First-principles data

compound & symmetry & system & experiment & functional & formation energy per atom [eV atom⁻¹] \\
\hline
cubic (SF$_6$)$_7$(TeF$_6$) & Im-3m & - & - & rev-vdW-DF2 & -1.81 \\
CePt2Au3 & P6/mmm & - & - & r2SCAN & -0.58 \\
tetragonal Mg$_2$Ag$_3$ & I4/mmm & - & - & r2SCAN+rVV10 & -0.15 \\
tetragonal V$_7$In & I4/mmm & - & - & PBEsol & 0.06 \\
Bi4As2Se3 & P-3m1 & - & - & r2SCAN+D4 & -0.24 \\
monoclinic La$_4$RuSi$_5$O$_{18}$ & Pm & - & - & r2SCAN & -3.06 \\
orthorhombic tin monotelluride (SnTe) & Pnma & - & SnTe (cubic, Fm-3m): formation enthalpy = -61.1 kJ/mol & vdW-DF3-opt2 & -0.27 \\
tetragonal DyPdAuSi$_2$ & I-4m2 & - & - & r2SCAN & -0.81 \\
Nb & Im-3m & no spin & - & r2SCAN & 0.00 \\
triclinic Ag$_{16}$Ga$_8$Al$_8$TeSe$_{31}$ & P1 & - & - & HSEsol & -0.65 \\
monoclinic La$_3$Si$_2$O & C2/c & - & - & r2SCAN+rVV10 & -1.52 \\
monoclinic Ti$_{15}$VS$_{32}$ & C2/m & - & - & r2SCANh & -1.49 \\
Ruddlesden-Popper Sr$_3$Mn$_2$O$_7$ & - & - & - & r2SCAN & -2.71 \\
stannite-type CuZn$_2$InSe$_4$ & - & - & - & r2SCAN & -0.70 \\
NaAg15Ga16Se24S8 & P1 & - & - & HSE06 & -0.62 \\
monoclinic Ti$_8$C$_4$O$_3$ & C2/m & - & - & r2SCAN & -1.72 \\
rhombohedral RbPrO$_2$ & R-3m & - & - & r2SCAN & -2.77 \\
monocalcium aluminate-II & - & - & formation enthalpy = -2327 kJ/mol, or -3.445 eV/atom (298 K) & SCAN & -3.36 \\
ErVO3 & Pnma & - & - & r2SCAN & -3.35 \\
tetragonal YZrSn & P4/nmm & - & - & PBEsol & -0.67 \\
orthorhombic Th$_3$NiSi$_2$ & Pnma & - & - & r2SCAN & -0.68 \\
rhombohedral RbSr$_3$Pt$_8$ & R3m & - & - & r2SCAN & -0.77 \\
Ba5In2Al3Sn & P-6m2 & - & - & r2SCAN & -0.53 \\
Sc5Se5S2 & C2/m & - & - & r2SCAN+rVV10 & -1.99 \\
hexagonal LiMnP$_3$O$_9$ & P-6c2 & - & - & r2SCAN+U & -2.42 \\
LaTe3 & Cmcm & - & - & vdW-DF-cx & -1.11 \\
monoclinic Li$_4$Ba$_3$Sn$_8$ & C2/m & - & - & r2SCAN+rVV10 & -0.61 \\
orthorhombic BaW$_2$O$_6$ & Cmcm & - & - & r2SCAN & -2.58 \\
zinc-blende GaAs & F-43m & - & formation enthalpy = -71 kJ/mol (298 K) & optB86b-vdW & -0.33 \\
YbAgAl2 & R-3m, no. 166 & - & - & r2SCAN & -0.39 \\
Ti3SnO8 & Cmmm & - & - & r2SCAN+rVV10 & -2.99 \\
tetragonal Ta$_5$Mo & P4/mmm & - & - & r2SCAN+rVV10 & -0.07 \\